Crystal, System, Functional, Remark, Result
otherwise hydrogen-terminated Si(110) surface, "band of the bend of SiH bonded to two Cl and Si (the lower in wavenumber of 2 such; one mode per cell) at the reacting site after the step SiH2Cl2(g) → SiHCl2* + H* (at two bonded surface atoms (bare Si and bare Si)), supercell cross-section 1.3 nm²", GGA-PBEsol, the product may have lower forms, harmonic normal-mode frequency 706 cm-1
low-cristobalite SiO2(101) (single-silanol coverage: 4.9 nm⁻²), "band of the Si-H stretch of SiH3 bonded to O (2 modes per cell) at the reacting site after the step Hf-O-H* + SiH3(NiPr2) → Hf-O-SiH3* + HNiPr2 (earlier: HfCl4 binds at O-H and loses Cl as HCl, then H2O replaces the grafted group's Cl with OH, releasing HCl (three times)), supercell cross-section 1.6 nm²", rev-vdW-DF2, such values missed their lab check in r2SCAN+rVV10; the product may have lower forms, intensity-weighted harmonic frequency ΣI_iω_i/ΣI_i 2157 cm-1
hydroxylated m-HfO2(-111) with 2.3 terminal and 2.3 bridging OH groups per nm², "band of the Hf-O stretch of OH bonded to Hf (one mode per cell) at the reacting site before the step O-H* + WF6 → O-WF5* + HF, supercell cross-section 1.3 nm²", rev-vdW-DF2, "such values missed their lab check in r2SCAN+rVV10; less sure, as it couples to atoms that were held", harmonic normal-mode frequency 517 cm-1